First-principles data

orthorhombic Si$_{3}$Ge$_{2}$Sn in Imm2, No. 44, neutral germanium vacancy (V$_{\mathrm{Ge}}$) (next to 4 Si), 30-atom cell, chemical potentials of the pure elements | PET-OMAD-S (machine-learned potential) | formation energy: 1.05 eV
monoclinic ordered InTe$_{0.25}$Se$_{0.5}$S$_{0.25}$ in Cm, No. 8 | PET-OMAD-S+D3(BJ) (machine-learned potential) | shear modulus (Hill average): 16.56 GPa | Young's modulus (Hill average): 42.44 GPa | Poisson's ratio (Hill average): 0.282
trigonal GeSi$_{2}$ (11$\bar{2}$0) surface in P3m1, No. 156, 3.9 Å film with H-terminated surfaces | LDA | ionization energy: 5.20 eV
tetragonal ZrTa$_{4}$C$_{5}$ in I4/m, No. 87, germanium on the carbon site (Ge$_{\mathrm{C}}$) (next to 4 Ta and 2 Zr), substitution level 1/15 | GGA-PBEsol | lattice constant a: 7.176 Å | lattice constant c: 4.532 Å | mean distance from the doped site to its 6 nearest neighbours: 2.444 Å | change in volume per atom: 3.643 %